Calculated properties

Calculations on BaCu2Al (space group C2/m) with HISS+SOC (remark: doubtful: the k-mesh, or the interpolation on it, may be too coarse) yield an electronic DOS in a window of about ±0.4 eV centered on the Fermi energy of 0.487 states/eV per atom.
With PBEsol, we obtain for V4Pt (space group R-3m) an elastic stiffness constant C33 of 360.5 GPa, an elastic stiffness constant C44 of 106.8 GPa, an unscreened plasma energy averaged over polarisation directions of 4.344 eV, a free-carrier plasma energy in the ab plane of 4.068 eV, a (ρλ)_avg over directions of 9.094 10⁻¹⁶ Ω m² and an in-plane ρλ product of 10.09 10⁻¹⁶ Ω m².
Calculations on CdZnGa6 (space group P4/mmm) with HSE06 yield a formation enthalpy of 0.08 eV atom⁻¹.
Calculations on MgTeO4 (space group I-4) with SevenNet-0 (machine-learned potential) yield an elastic stiffness constant C44 of 6.59 GPa, a Poisson's ratio (Hill) of 0.196, a vL (polycrystal) of 2.677 km/s, an aggregate shear-wave velocity VS of 1.647 km/s and a θD from the mean sound velocity of 190.6 K.
With HSE06, we obtain for CdZn4Te5 (space group P3m1) (+1% biaxial strain in the (0001) plane) a computed direct band gap of 1.853 eV.
With N12, we obtain for CaB2S4 (space group Cccm) a CBM effective mass of 0.63 m_e.
With PBEsol, we obtain for RuRhGaGe (space group F-43m) an intrinsic resistivity at 300 K of 16.0 uOhm cm.
Calculations on HfTi2Sn (space group Pmmm) with PBEsol+DMFT yield a computed energy band gap of 0.00 eV.
Calculations on Nb3W2 (space group R-3m) with r2SCAN yield a calculated density of 12.59 g/cm^3, a mean nearest-neighbour distance of 2.771 Å, a cell parameter a of 4.545 Å, a unit-cell edge length c of 14.30 Å and an average of the 14 shortest interatomic distances from the Nb site of 2.995 Å.
With PET-OMat-S+D3(BJ) (machine-learned potential), we obtain for Ca2Y2AgAuTe6 (space group Amm2) (+2% biaxial strain in the (001) plane, other dimensions held) a strain energy of 6.574 meV per atom and an average of the two in-plane principal stresses (tension taken as positive) of 1.792 GPa.
With HSE06, we obtain for Mg5CdS2Se2Te2 (space group P1) (on the lattice of Mg5ZnS2Se2Te2) a lowest ω_opt(Γ) (< 0 if imaginary) of 45.27 cm^-1.
Calculations on Al3GaO6 (space group Pc) (-2% uniaxial strain along [010]) with r2SCAN yield a largest O–ligand distance in the first coordination shell of 2.194 Å and a mean transverse strain ε_trans of 0.492 %.
Calculations on B-type Sc2O3 (-0.75% uniaxial strain along [001]) with PBEsol yield a strain energy of 0.589 meV per atom and a uniaxial tensile stress (negative in compression) of -2.357 GPa.
Calculations on CaMgRh2N2 (space group P4/mmm) with r2SCAN yield an electronic DOS in a window of about ±0.4 eV centered on the Fermi energy of 0.470 states/eV per atom and a maximum zone-centre vibrational frequency of the computational cell of 810.8 cm^-1.
With PET-OMat-S (machine-learned potential), we obtain for MnIrPtAu (space group Pmmm) (remark: not the ground state; without LO-TO splitting) a highest Γ-point phonon frequency of 195 cm^-1.
Calculations on BaZnO2 (space group Cmcm) (-0.5% biaxial strain in the (001) plane) with GLLB-SC yield a computed direct band gap of 4.494 eV.
With HSE06, we obtain for CaIn2O4 (space group Cmcm) (+1.5% biaxial strain in the (100) plane, other dimensions held) (remark: without LO-TO splitting) a highest Γ-point phonon frequency of 608 cm^-1.
With PBEsol, we obtain for TiRhCu2Al8 (space group P422) a cell volume per atom of 15.5 Å3/atom.
With LAK, we obtain for Sc2PAs (space group R-3m) an electronic DOS in a window of about ±0.2 eV centered on the Fermi energy of 0.098 states/eV per atom.
With PBEsol, we obtain for NbMo (space group Imma) a vL (polycrystal) of 6.027 km/s, an aggregate shear-wave velocity VS of 3.019 km/s and a θD from the mean sound velocity of 397.6 K. Experimentally, Nb0.5Mo0.5 (alloy, bcc, Im-3m) has a Debye temperature of 380 K (calorimetric).
With r2SCAN, we obtain for CsMg3ZnPAs2 (space group Pmm2) a computed direct band gap of 1.479 eV.
Calculations on HfZrGeN (space group P-6m2) with HSE06 yield a computed energy band gap of 0.00 eV.
Calculations on AlGeTe3 (space group P-31m) with LDA yield a harmonic mean of the directional hole effective masses of 0.300 m_e, a modulus of rigidity (Hill average) of 16.45 GPa, a Hill Young's modulus EH of 41.76 GPa, an elastic stiffness constant C11 of 99.03 GPa and an elastic stiffness constant C12 of 28.05 GPa.
Calculations on Pb7S2SeTe4 (space group R3m) with r2SCANh yield a computed direct band gap of 1.125 eV.
With PET-MAD-S 1.6 (machine-learned potential), we obtain for In4GaP4As (space group Imm2) a cell volume per atom of 25.1 Å3/atom.
Calculations on MoPt3Al2 (space group P4/mmm) (on the lattice of MoRh3Al2) with BEEF-vdW (remark: without LO-TO splitting) yield a highest Γ-point phonon frequency of 359 cm^-1.
Calculations on Ru2CuAl3 (space group P2/m) with r2SCAN yield an electronic DOS in a window of about ±0.4 eV centered on the Fermi energy of 0.287 states/eV per atom and a maximum zone-centre vibrational frequency of the computational cell of 393.8 cm^-1.
With PET-OMAD-S+D3(BJ) (machine-learned potential), we obtain for HgGaAlTe2Se2 (space group C2) an aggregate shear-wave velocity VS of 1.752 km/s and a θD from the mean sound velocity of 193.8 K.
With PET-MAD-S 1.6 (machine-learned potential), we obtain for RbBiSeTe (space group R3m) a modulus of rigidity (Hill average) of 15.79 GPa, a Hill Young's modulus EH of 40.14 GPa, an elastic stiffness constant C11 of 50.72 GPa, an elastic stiffness constant C12 of 15.61 GPa, an elastic stiffness constant C13 of 20.47 GPa and an elastic stiffness constant C33 of 48.35 GPa.
Calculations on AgBi3S6 (space group P-1) (+0.8% uniaxial strain along [010]) with r2SCAN yield a largest S–ligand distance in the first coordination shell of 3.055 Å and a mean transverse strain ε_trans of -0.374 %.
Calculations on WAl (space group P4/nmm) with AM05 yield a product of resistivity and electron mean free path along the c direction of 25.70 10⁻¹⁶ Ω m².
With N12, we obtain for B3GaN4 (space group P3m1) a formation enthalpy of -0.72 eV atom⁻¹.